CaScSb2 (I4/mmm), +1.2% biaxial strain in the (001) plane by PET-OMat-S (machine-learned potential) -> energy relative to the unstrained cell 2.222 meV/atom, mean in-plane stress, positive in tension 0.991 GPa